Calculated properties

1. NiSi/CdSe(10-10) stack: r2SCAN with HSE06 band edges (remark: this method failed a lab check: a barrier's change between two contacts on one III–V crystal; this method failed a lab check: a barrier's change between two nitrides or other such compounds on Si or Ge) electron injection barrier 0.119 eV, hole injection barrier 1.30 eV
2. PtSe$_{2}$(0001) contact on MoO$_{3}$(100): r2SCAN+rVV10 with HSE06 band edges (remark: this method failed a lab check: a barrier's change between two metals on one substrate) electron injection barrier 0.307 eV, hole injection barrier 2.90 eV
3. LaPt$_{2}$(100) contact on CaZrO$_{3}$(010), coincidence cell 2: r2SCAN+rVV10 with HSE06 band edges (remark: this method failed a lab check: a barrier's change between two metals on one substrate) electron injection barrier 1.12 eV, hole injection barrier 4.51 eV
4. Fm-3m NdTe(100) on P63/mmc MoSe2(0001): r2SCAN+rVV10 with HSE06 band edges (remark: this method failed a lab check: a barrier's change between two metals on one substrate; 4f levels left out) electron injection barrier 0.431 eV, hole injection barrier 0.971 eV
5. TiN(100) contact on NaRhO$_{2}$(10-14): r2SCAN+rVV10 with HSE06 band edges (remark: this method failed a lab check: a barrier's change between two metals on one substrate) electron injection barrier 0.528 eV, hole injection barrier 2.72 eV
6. Cmcm ZrSi(001) on I41/amd BaCu2O2(100), fit 2: r2SCAN+rVV10 with HSE06 band edges (remark: this method failed a lab check: a barrier's change between two metals on one substrate) electron injection barrier 0.667 eV, hole injection barrier 1.92 eV
7. TiAl$_{3}$(112) contact on BaSb$_{2}$O$_{6}$(10-11): r2SCAN+rVV10 with HSE06 band edges (remark: this method failed a lab check: a barrier's change between two metals on one substrate) electron injection barrier 0.265 eV, hole injection barrier 4.60 eV
8. hexagonal C(0001) contact on Mg$_{4}$Nb$_{2}$O$_{9}$(0001): r2SCAN+rVV10 with HSE06 band edges (remark: this method failed a lab check: a barrier's change between two metals on one substrate) electron injection barrier 3.58 eV, hole injection barrier 1.67 eV